First-principles data

hydroxylated m-ZrO2(-111) with 4.5 bridging OH/nm², reaction O-H* + Hf(NMe2)4 → O-Hf(NMe2)3* + HNMe2 (Hf(NMe2)4 = tetrakis(dimethylamido)hafnium) at a full inhibitor layer of butanal (bound by butanal + H* → C4H9O*; 3.0 per nm²), 1.33 nm² cell by r²SCAN+rVV10 (remark: an unconfirmed saddle) → interatomic distance between the reacting hydrogen and nitrogen atoms at the transition state 1.43 angstrom, interatomic distance between the reacting hafnium and oxygen atoms at the transition state 2.50 angstrom, interatomic distance between the reacting oxygen and hydrogen atoms at the transition state 1.13 angstrom, interatomic distance between the reacting hafnium and nitrogen atoms at the transition state 2.17 angstrom
bare Ru(0001), reaction [C5H6O2]H* + Hf(NEtMe)4 → [C5H6O2]Hf(NEtMe)3* + HNEtMe (Hf(NEtMe)4 = tetrakis(ethylmethylamido)hafnium) at a full inhibitor layer of acetylacetone (enol) (bound by Hacac → C5H7O2* + ½ H2; 2.5 per nm²), less one molecule per cell,, 1.57 nm² cell by r²SCAN+rVV10 → interatomic distance between the reacting hydrogen and nitrogen atoms at the transition state 1.52 angstrom, interatomic distance between the reacting hafnium and oxygen atoms at the transition state 3.82 angstrom, interatomic distance between the reacting oxygen and hydrogen atoms at the transition state 1.08 angstrom, interatomic distance between the reacting hafnium and nitrogen atoms at the transition state 2.15 angstrom
amorphous SiO2 with 4.1 OH per 100 Å² of surface, reaction O-H* + Ta(NMe2)5 → O-Ta(NMe2)4* + HNMe2 (Ta(NMe2)5 = pentakis(dimethylamido)tantalum) at a full inhibitor layer of (dimethylamino)trimethylsilane (bound by SiMe3(NMe2) + H* → SiC3H9* + C2H7N; 2.8 per nm²), 1.45 nm² cell by r²SCAN+rVV10 (remark: one patch of a glass that a learned potential made; the slab has a lower form) → interatomic distance between the reacting hydrogen and nitrogen atoms at the transition state 1.02 angstrom, interatomic distance between the reacting tantalum and oxygen atoms at the transition state 2.69 angstrom, interatomic distance between the reacting oxygen and hydrogen atoms at the transition state 2.44 angstrom, interatomic distance between the reacting tantalum and nitrogen atoms at the transition state 2.34 angstrom
pristine (100) surface of TiN, reaction RuCp2 → C10H9Ru* + H* (by C-H scission, with the H going to the surface's N; RuCp2 = bis(cyclopentadienyl)ruthenium) at a full inhibitor layer of pyridine (bound by pyridine → C5H4N* + ½ H2; 4.5 per nm²), less one molecule per cell,, 1.78 nm² cell by r²SCAN+rVV10 (remark: an unconfirmed saddle; other bonds change too; the inhibitors move aside, over an unknown barrier) → interatomic distance between the reacting hydrogen and nitrogen atoms at the transition state 1.26 angstrom, interatomic distance between the reacting carbon and hydrogen atoms at the transition state 1.55 angstrom, interatomic distance between the reacting carbon and titanium atoms at the transition state 2.39 angstrom
amorphous Si3N4, surface groups: 4.3 NH2/nm² + 4.3 NH/nm², reaction N-H* + Hf(NMe2)4 → N-Hf(NMe2)3* + HNMe2 (Hf(NMe2)4 = tetrakis(dimethylamido)hafnium) at a full inhibitor layer of methanesulfonic acid (bound by MeSO3H + NH2* → CH3SO3* + NH3; 3.4 per nm²), 1.16 nm² cell by r²SCAN+rVV10 (remark: one patch of a glass that a learned potential made; the slab has a lower form) → min of the two reacting H-N distances at the TS 1.02 angstrom, max of the two reacting H-N distances at the TS 2.20 angstrom, min of the two reacting Hf-N distances at the TS 2.29 angstrom, max of the two reacting Hf-N distances at the TS 3.09 angstrom
clean (110) surface of molybdenum, reaction [C6H5N]H* + SiH3(NiPr2) → [C6H5N]SiH3* + HNiPr2 (SiH3(NiPr2) = (diisopropylamino)silane) at a full inhibitor layer of aniline (bound by aniline → C6H6N* + ½ H2; 2.6 per nm²), 1.54 nm² cell by r²SCAN+rVV10 (remark: an unconfirmed saddle) → min of the two reacting H-N distances at the TS 1.03 angstrom, max of the two reacting H-N distances at the TS 2.49 angstrom, min of the two reacting Si-N distances at the TS 1.91 angstrom, max of the two reacting Si-N distances at the TS 2.47 angstrom
amorphous HfO2 with 6.7 OH per 100 Å² of surface, reaction O-H* + HfCp(NMe2)3 → O-Hf(C5H5)(NMe2)2* + HNMe2 (HfCp(NMe2)3 = (cyclopentadienyl)tris(dimethylamido)hafnium) at a full inhibitor layer of butylamine (bound by BuNH2 + OH* → C4H10N* + H2O; 4.2 per nm²), less one molecule per cell,, 1.19 nm² cell by r²SCAN+rVV10 (remark: a surface atom is drawn up, over an unknown barrier; one patch of a glass that a learned potential made) → interatomic distance between the reacting hydrogen and nitrogen atoms at the transition state 1.54 angstrom, interatomic distance between the reacting hafnium and oxygen atoms at the transition state 2.24 angstrom, interatomic distance between the reacting oxygen and hydrogen atoms at the transition state 1.09 angstrom, interatomic distance between the reacting hafnium and nitrogen atoms at the transition state 2.24 angstrom